{"compound": "cubic yttrium oxide", "system": "substitutional vanadium on the Y site, 24d site, coordinated by 6 O at 2.28 Å on average, elemental reservoirs", "method": "rev-vdW-DF2 with HSE06 band edges", "remark": "not checked against measurements", "E_form (EF at midgap) [eV]": 4.07, "lowest-formation-energy charge state at midgap [e]": 1}
{"compound": "gaseous Te(SiMe3)⁻", "system": "singlet, anion of: (trimethylsilyl)tellurium", "method": "ωB97X-D3(BJ)", "Te–Si distance [Å]": 2.406}
{"compound": "C2/m β-Ga2O3 with 8.33% Sb-for-Ga substitution (3.2×10²¹ dopants per cm³)", "system": "periodic supercell, dopant charge state q = 0, site next to 6 O, undoped r2SCAN cell parameters, site point group m, SOC not included", "method": "LAK on r2SCAN geometries", "remark": "not checked against measurements", "VBM energy of the doped crystal relative to the pristine VBM, after alignment at the host cores [eV]": -0.048, "valence-band-edge spectral weight after doping [%]": 85, "Sb character of the VBM [%]": 0.4}
{"compound": "LuAu4", "space_group": "I4/m", "system": "crystal structure from r2SCAN", "method": "r2SCAN + SOC", "(ρ₀λ)_a, constant mean free path [×10⁻¹⁶ Ω m²]": 17.0, "resistivity–mean free path product for transport along c, constant-λ approximation [×10⁻¹⁶ Ω m²]": 16.0, "ratio λ/⟨σ⟩ of mean free path to direction-averaged conductivity (constant λ) [×10⁻¹⁶ Ω m²]": 16.7}
{"compound": "gaseous Fe(CO)3(CNMe)", "system": "name: tricarbonyl(methyl isocyanide)iron", "method": "ωB97X-D3(BJ)", "remark": "a ground state's spin is unsure", "zero-point energy [eV]": 1.939}
{"compound": "InCl3 adsorption complex on clean Cu(111)", "system": "coverage 1.14 per nm², reacted: split into InCl (on Cu) and 2 × Cl (on Cu), 2 In-Cl bonds opened", "method": "vdW-DF2", "remark": "the same calculation in r2SCAN+rVV10 missed its lab check; counts from the monomer, though the vapour can be largely dimers; other products may be lower", "reactive adsorption energy relative to the gas-phase molecule (negative = exothermic) [eV]": -1.76}
{"compound": "Ta substituting for Ni at the Σ3 (112)[1-10] symmetric tilt grain boundary in CsCl-type NiAl", "system": "1.24 solute atoms per nm²", "method": "DFT (r2SCAN)", "minimum Ta-Al distance [Å]": 2.54, "minimum Ta-Ni distance [Å]": 2.73, "QTAIM (Bader) atomic charge of the Ta solute [e]": -1.04, "expansion normal to the boundary relative to the clean boundary [Å]": 0.08}
{"compound": "pristine Ru(0001)", "system": "reaction [C5H6O2]H* + RuCp2 → [C5H6O2]Ru(C5H5)* + CpH (RuCp2 = bis(cyclopentadienyl)ruthenium) at a full inhibitor layer of acetylacetone (enol) (bound by Hacac → C5H7O2* + ½ H2; 2.5 per nm²), less one molecule per cell,, 1.57 nm² supercell", "method": "optB88-vdW//r2SCAN+rVV10", "remark": "not checked against measurements; from a constrained structure, not a true saddle", "energy of the transition state with respect to the separated reactants [eV]": 0.16, "activation energy Ea referenced to the adsorbed state [eV]": 1.03}
{"compound": "gas-phase dissociative electron attachment e⁻ + thiophene → C4H3S (SMILES [c]1ccsc1) + H⁻", "method": "CCSD(T)//ωB97X-D3(BJ)", "remark": "not checked against measurements", "thermochemical threshold at 0 K [eV]": 4.21}
{"compound": "clean RuAl(110) slab", "system": "C atom (bonded to 3 H and Pt, and to Ru of the surface) of intact adsorbed Pt(MeCp)Me3, 1.00 nm⁻² coverage", "method": "PBEsol ΔSCF on r2SCAN+rVV10 geometries", "remark": "its lab check passed, but had no case like this; partly dissociated, with a bond stretched by over 18%; at best metastable, as a reacted form is lower", "BE(C 1s) relative to the Fermi edge with single-line experimental calibration [eV]": 283.93}
{"compound": "a-InGaZnO4 at a low density of 5.24 g/cm³", "system": "O atom (bonded to 2 In and 1 Zn; 2.90 Å from the defect) at an O vacancy holding one H (charge -1; as H on metal; the missing O was bonded to 2 In and 2 Zn; nearest metals In at 1.7 Å, Zn at 1.8 Å, In at 2.1 Å, Zn at 2.3 Å and Ga at 3.4 Å)", "method": "DFT (r2SCAN)", "remark": "such values missed their lab check; a learned potential made the glass; it may ionize in a larger cell; metals trap two of the electrons, and in HSE06 such forms are almost never as stable as charge +1", "nuclear quadrupole coupling constant C_Q of ¹⁷O [MHz]": 5.84, "EFG tensor asymmetry": 0.04}
{"compound": "Mo(CO) adsorbed on Si-terminated Mo5Si3(110)", "method": "optB88-vdW//rev-vdW-DF2", "remark": "the same calculation in rev-vdW-DF2 missed its lab check", "ΔEf [Mo(s), CH4(g), H2O(g), H2(g) reference] [eV]": 1.89}
{"compound": "a vacancy of Al paired with O in place of N at the 180° domain wall on (10-10) in wurtzite AlN", "system": "the zigzag inversion boundary IDB*, charge -2, defect at (0.333, 0.667, 0) and (0.333, 0.667, -0.5) of the non-polar parent's cell, one defect per 93 Å² of wall, wall moving held flat", "method": "PBEsol on r2SCAN+rVV10 geometries", "remark": "not checked against measurements; the defect partly reverses its neighbours; uncorrected for its images' field, which can attract the wall", "easier-direction activation barrier for a domain-wall step across the defect [eV]": 1.660, "energy barrier for the DW to step through the point defect, hard direction of motion [eV]": 2.075, "overall migration barrier of the domain wall past the defect in the easier direction [eV]": 3.146, "overall barrier to wall passage through the defect, higher-barrier direction [eV]": 3.983}
{"compound": "gaseous ethoxytrimethylsilane (SiMe3(OEt))", "system": "Si atom (bonded to O and 3 C), isolated molecule", "method": "PBEsol ΔSCF on r2SCAN+rVV10 geometries", "EB(Si 2p3/2) (E_vac = 0, calibrated to one experimental line) [eV]": 106.23, "shift in Si 2p3/2 core ionisation energy relative to silicon attached to 4 H in SiH4 gas [eV]": -0.87}
{"compound": "pristine W(110)", "system": "HfCl4 adsorbed on a full inhibitor layer of trichloro(propyl)silane (bound by Si(nPr)Cl3 → SiC3H7* + 3 Cl*; 1.3 per nm²), 1.48 nm² periodic slab, gas held at 10 Pa", "method": "transition-state theory on rev-vdW-DF2//r2SCAN+rVV10", "remark": "not checked against measurements; with estimated vibrations", "log10 of the equilibrium site occupancy (fraction of sites) by the intact molecule at 250 °C, neglecting reactions": -6.5}
{"compound": "gas-phase reaction [BiBr3]2 → 2 BiBr3", "method": "r2SCAN-D4//PBE0-D3(BJ)", "remark": "not checked against measurements", "dissociation enthalpy at 298 K [kJ mol⁻¹]": 41.8}
{"compound": "baddeleyite-type hafnium oxide", "system": "substitutional B on the Hf site, charge +1, spin 1, about C1 symmetry, nucleus: O with 3 Hf at 2.11 to 2.24 Å and 1 O at 2.19 Å, 3.84 Å from the atom with the most spin", "method": "hybrid DFT (HSE06)", "remark": "a lower, rearranged state exists", "atomic p spin population ρp (PAW sphere) [electrons]": 0.554}
{"compound": "Cu2Al3", "space_group": "P-3m1", "system": "Cu-rich by 0.2 at.%", "method": "r2SCAN + transition-state theory with r2SCAN vibrations", "remark": "this method missed its lab check on diffusion in compounds; a lower path may exist", "Ea(Cu, ∥ c, 300 °C) for net transport, non-tracer [eV]": 1.52, "log₁₀ of the c-axis Cu diffusivity for net mass transport (not the tracer diffusivity) in cm²/s at 100 °C": -21.9, "log₁₀ of the c-axis Cu diffusivity for net mass transport (not the tracer diffusivity) in cm²/s at 300 °C": -15.1, "log₁₀ of the c-axis Cu diffusivity for net mass transport (not the tracer diffusivity) in cm²/s at 400 °C": -13.2, "c-axis diffusion prefactor D0 for net mass transport of Cu (non-tracer) [cm²/s]": 0.02, "activation volume ΔV* of the net-transport diffusion coefficient of Cu along c (not the tracer coefficient) [atomic volumes]": 1.12}
{"compound": "elementary reaction MoCl5* → MoCl4* + Cl* on Si-terminated MoSi2(112) (tetragonal phase) at a preadsorbed Si coverage of 16.9 nm⁻²", "system": "surface cell area 1.24 nm²", "method": "harmonic transition-state theory on rev-vdW-DF2", "remark": "this method missed its lab check on clean surfaces' barriers; the surface itself rearranges; the layer rearranges into a lower form than its reference; the layer has a lower arrangement that the search missed; counts from the reactant's rearranged layer; the top may be too high, as its layer is in a higher form than the reactant's; may be too fast, as any rise to the separated fragments isn't counted", "log10(kf/s⁻¹) at 200 °C": 8.0, "log10(kf/s⁻¹) at 300 °C": 8.9, "log10(kf/s⁻¹) at 400 °C": 9.5}
{"compound": "wurtzite AlN", "space_group": "P63mc", "system": "Zn on Al's site next to a vacancy of N, in its lowest form at each charge", "method": "DFT (r2SCAN)", "remark": "not checked against measurements", "minimum eigenvalue of the elastic dipole tensor P(q = +2), electron chemical potential at the VBM (positive for a defect that expands the host) [eV]": 6.7, "middle eigenvalue of the elastic dipole tensor, charge state +2, EF at the valence band maximum (positive for lattice expansion) [eV]": 9.1, "P_max(q = +2, EF = E_VBM), largest eigenvalue of the elastic dipole tensor (positive = expansion) [eV]": 22.7}
{"compound": "H + Ba system (two neutral atoms in free space)", "system": "energy: CM frame, scattering: classical, potential: repulsive part, state: lowest found", "method": "scalar-relativistic Hartree-Fock", "remark": "not checked against measurements", "σMT(E = 100 eV) [Å²]": 1.44, "σMT(E = 300 eV) [Å²]": 0.638, "σMT(E = 1000 eV) [Å²]": 0.226, "σMT(E = 3000 eV) [Å²]": 0.0731}
{"compound": "dissociation of SiCl2OC(CH3)(CHC(CH3)(O))* into acac* and SiCl2* on Si-terminated NiSi2(111)", "system": "acac: acetylacetonate", "method": "RPBE//rev-vdW-DF2", "remark": "not checked against measurements", "reaction energy at infinite separation of the adsorbed species [eV]": 0.52}
{"compound": "TiSi2 (titanium disilicide)", "space_group": "Fddd", "system": "In replacing Si at a stacking fault with (001) fault plane, 1/4[110] shift, indexed in the cell with c > a > b", "method": "PBEsol on r2SCAN geometries", "remark": "not checked against measurements", "ΔE_seg (site adjacent to the fault plane, nearest position, negative = segregation favored) [eV]": -0.086}
{"compound": "surface dissociation step AlClI2* + * → AlClI* + I* on Al/Ir-terminated IrAl(110)", "method": "rev-vdW-DF2", "breaking Al-I bond distance at the TS [Å]": 3.25, "magnitude of the imaginary frequency at the transition state in the rigid-slab approximation [1/cm]": 23, "net adsorbate charge at the transition state from Bader analysis [e]": 0.42, "change in forward activation energy on including zero-point energy [eV]": 0.00}